Computed values

DFT (LDA) gives In2Ga4AlP7 in Imm2 (remark: doubtful: it includes the strain energy of another functional's geometry) an E_form of -0.4 eV/atom.
hybrid DFT (HSE06) gives Cs2VMnF6 in Fm-3m an E_form of -3.0 eV/atom.
LDA+SOC predicts that NaLuPo2 in R-3m (remark: doubtful: it includes the strain energy of another functional's geometry) has an E_form of -0.8 eV/atom.
DFT (r2SCAN) predicts that Mg3ZnO4 in I-42m has an E_form of -2.6 eV/atom.
r²SCAN+D3(BJ) gives B6Sb5P in P31m an E_form of 0.2 eV/atom.
DFT (PBEsol) predicts that CaCdZn2Se4 in Pmm2 has an E_form of -0.9 eV/atom.
SevenNet-l3i5 (machine-learned potential) gives Cd3Al3Sb3SO2 in Cm an E_form of -0.6 eV/atom.
DFT (r2SCAN) predicts that Sc3Tl2InS6 in C2/m has an E_form of -1.6 eV/atom.
hybrid DFT (HSE06) gives Mo3Ir in Pm-3n (remark: doubtful: it includes the strain energy of another functional's geometry) an E_form of -0.1 eV/atom.
SevenNet-0+D3(BJ) (machine-learned potential) predicts that Sr4Sb3AsH4 in Cm (remark: doubtful: it relaxed to a cell whose proportions differ from the given one's by over 8%) has an E_form of -0.7 eV/atom.
optB88-vdW gives BaLuPd2Ga2 in P-3m1 an E_form of -0.8 eV/atom.
DFT (LDA) predicts that CsNaLiSb in R3m has an E_form of -0.5 eV/atom.
PET-OMat-S (machine-learned potential) gives Al4PBiSb2 in P-4m2 an E_form of -0.1 eV/atom.
DFT (PBEsol) gives Pb5SSe3Te in R3m an E_form of -0.5 eV/atom.
SOGGA predicts that Hg4S3Te in Pmn21 has an E_form of -0.1 eV/atom.
hybrid DFT (HSE06) predicts that ZrAuAg2 in Pmm2 (remark: doubtful: it includes the strain energy of another functional's geometry) has an E_form of -0.2 eV/atom.